We ran PBEsol+D3(BJ) on GaBiO4 in Cmmm (remark: doubtful: it includes the strain energy of another functional's geometry) and found that its formation energy is -1.34 eV atom⁻¹. When TaNbVW9 in Imm2 is calculated with optB88-vdW, the theoretical E_gap is 0.00 eV. We ran PBEsol on a (100)-oriented BaIrNiAs2 surface in I-4m2 (8.0-Å-thick slab) and found that its E_surf is 0.75 J m-2. When W substituting for Ti (W_Ti) (site 1 of 3) in Ti5C3Si2 MAX phase (1-in-20 replacement) is calculated with r2SCAN, the density of electronic states g(E) within roughly 0.4 eV on either side of the Fermi level is 0.348 states/eV per atom. We ran r2SCAN on Au substituting for Cu (Au_Cu) in TiCoNiCu in Pmmm (1-in-8 replacement) and found that its length of lattice vector a is 3.366 Å, its b is 3.652 Å, its lattice parameter c is 3.829 Å, its average distance from the dopant site to its 12 nearest neighbors is 2.614 Å and its ΔV_atom/V_atom is 1.657 %. We ran r2SCAN+rVV10 on PtPdAuGa in P4mm and found that its density of electronic states g(E) within roughly 0.4 eV on either side of the Fermi level is 0.259 states/eV per atom. We ran r2SCAN+rVV10 on a sheet of SnPS3 in R-3 (1 layer) and found that its electron effective mass is 0.78 m_0. When a (010)-oriented MgCd3SSe3 surface in Cm (10.6-Å-thick slab) is calculated with LDA, the ionisation energy is 6.10 eV. We ran optB86b-vdW on Al4NAs3 in C2 and found that its density of electronic states g(E) within roughly 0.4 eV on either side of the Fermi level is 0.145 states/eV per atom. When Ga substituting for Zn (Ga_Zn) in Au7Zn in Fm-3m (1-in-4 replacement) is calculated with r2SCAN, the substitution energy E_sub is 0.29 eV. We ran HSE06 on YSc3In2N6 in P2/m and found that its theoretical max. energy gap near E_F is 1.927 eV and its theoretical energy separation between the highest filled and lowest empty states is 1.927 eV. We ran r2SCAN on the (010) surface of Sr3Cd2P4 in C2/m (8.6 Å film) and found that its theoretical direct gap E_g,dir is 0.596 eV.